DFT results

compound & space group & case & theory & calculated energy band gap [eV] \\
\hline
Li3AsTe4 & I-42m & on the lattice of Li3PTe4 & HSE06@PBE & 1.00 \\